PBEsol gives the band of the symmetric C-H stretch of CH3 bonded to C (one mode per cell) at the reacting site before the step O-Ru(EtCp)* + N2H4 → O-Ru(NHNH2)* + EtCpH (earlier: Ru(EtCp)(dmpd) binds at O-H and loses dmpd as Hdmpd; dmpd = 2,4-dimethylpentadienyl) on hydroxylated (101) face of α-cristobalite SiO2 with 4.9 OH nm⁻² present as single silanols (1.6 nm² supercell) (remark: another conformer than in r2SCAN+rVV10) a mean length of the stretching bonds of 1.103 Å.